At the HSE12 level, tetragonal ordered K0.25Rb0.75Cl2F in I4/mmm (remark: doubtful: it includes the strain energy of another functional's geometry) shows an energy of mixing from RbCl2F and KCl2F in the P4/mmm structure of 1.151 meV/atom.